| formula | space group | case | method | remark | result |
|---|---|---|---|---|---|
| HfGeSi2O8 | Pmmm | - | DFT (PBE) | - | density 6.165 g/cm³; mean distance to the nearest neighbour 1.862 Å; lattice constant a 2.880 Å; lattice constant b 6.374 Å; lattice constant c 6.386 Å; mean distance from Ge to its 6 nearest neighbours 1.903 Å |
| LaYAl2O6 | R32 | - | SevenNet-0 (machine-learned potential) | - | volume 10.8 Å³ per atom |
| Ni-Ag compound Ni5Ag2 | C2/m | (100) surface plane, 5.1 Å film | DFT (PBE) | - | surface energy 1.42 J/m² |
| tetragonal perovskite BaTiO3 | - | neutral Va_Ba defect, 30-atom cell, from the pure elements | DFT (PBEsol) | - | defect formation energy 9.09 eV |
| rock salt AlN | - | (001) surface plane, 8.1 Å film | MEAM (force field) | - | surface energy 1.58 J/m² |
| Ge2TeSe | Pmc21 | sheet, 1 layer | DFT (LDA) | doubtful: it includes the strain energy of another functional's geometry | energy of formation 0.00 eV per atom |
| platinum palladium telluride PtPdTe4 | P2_1/c | (001) surface plane, 9.9 Å film | DFT (r2SCAN) | doubtful: it includes the strain energy of another functional's geometry | surface energy 0.26 J/m² |
| YIn3N4 | Pm-3m | neutral Y vacancy, 32-atom cell, from the pure elements | PET-OMat-S (machine-learned potential) | - | defect formation energy 8.76 eV |
| Ta2AsP | P-6m2 | (11-20) surface plane, 10.0 Å film | r²SCAN+SOC | doubtful: it includes the strain energy of another functional's geometry | surface energy 2.44 J/m² |
| AlPS4 | I-4 | neutral Al-on-P antisite, 30-atom cell | HSE06@PBE | - | theoretical widest gap near the Fermi level 2.564 eV; theoretical gap between filled and empty levels 0.984 eV; net spin moment of the cell 2 μB; largest spin moment on one atom 0.223 μB |
| HfSiO4 | Cmmm | neutral Va_O defect (next to 1 Si), 24-atom cell, from the pure elements | DFT (PBE) | doubtful | defect formation energy 6.08 eV |
| barium silver tin sulfide BaAg2SnS4 | I222 | (010) surface plane, 10.7 Å film | HSEsol | - | ionization potential 6.08 eV |